First-principles data

Calculations on fluorite-type NiSi2 with the RPA on formation and cohesion (on PBE's orbitals) yield a RPA formation energy of -0.24 eV per atom and a cohesive energy E_coh from ACFDT-RPA of 4.49 eV per atom. Experiment gives it a formation enthalpy of -85.8 kJ/mol.
Calculations on ThIrSn (P-62m) with r2SCAN meta-GGA yield an enthalpy of formation of -1.0 eV per atom.
Calculations on MnN (Cccm) with r2SCAN meta-GGA yield a magnetic moment per atom of 0.0 Bohr magnetons per atom.
Calculations on the cesium thallium lead fluoride CsTlPb2F6 (#26) with r²SCAN+rVV10 yield a mass per unit volume of 7.18 g/cm³, a decomposition energy (negative if stable) of 25 meV/atom and a cohesive energy (E_coh) of 3.97 eV per atom.
Calculations on LiAlO2 (P41212) with G₀W₀@r²SCAN, before the exciton yield a calculated Eg (G0W0, no excitonic correction) of 8.24 eV.
With DFT (PBEsol), we obtain for LaH(CN2) (P21/m) an average volume per atom of 13 Å³/atom.
With r2SCAN meta-GGA, we obtain for Rb2Gd4Cu4S9 (C2/m) a site magnetic moment (max.) of 6.95 μ_B, a Js of 0.00 T and a lowest energy among non-FM spin configurations, referenced to FM of -3 meV per magnetic atom.
With r²SCAN+U, we obtain for weberite InNiNa2F7 a mass per unit volume of 4.19 g/cm³ and a decomposition energy (negative if stable) of -10 meV/atom.
With DFT (PBE), we obtain for intermetallic VCo2Zn (#225) a mass per unit volume of 8.26 g/cm³, a decomposition energy (negative if stable) of -8 meV/atom, a cohesive energy (E_coh) of 4.29 eV per atom and a DOS at the Fermi level of 0.53 per eV per atom.
Calculations on intermetallic LiRhIn2 (#225) with r2SCAN meta-GGA yield an average volume per atom of 17 Å³/atom.
With DFT (PBE), we obtain for Pt3La4As2Te2 (#44) a mass per unit volume of 9.09 g/cm³, a cohesive energy (E_coh) of 5.34 eV per atom and a DOS at the Fermi level of 0.93 per eV per atom.
With r²SCAN+rVV10, we obtain for the mercury cadmium telluride Hg2CdTe3 (#160) an incompressibility of 43 GPa.
With r2SCAN meta-GGA, we obtain for Zr2Co3Si (P63/mmc) an enthalpy of formation of -0.5 eV per atom.
With r2SCAN meta-GGA, we obtain for intermetallic Ni3Cu (#129) an average volume per atom of 11 Å³/atom.
With r²SCAN+D4, we obtain for C4O2N4S2 (#12) a mass per unit volume of 1.99 g/cm³ and a decomposition energy (negative if stable) of 371 meV/atom.
Calculations on the potassium radium tin arsenide K4Ra2SnAs4 (#9) with HSE06 hybrid DFT yield a calculated minimum direct band gap of 1.10 eV and a calculated band-gap energy (incl. SOC) of 1.02 eV.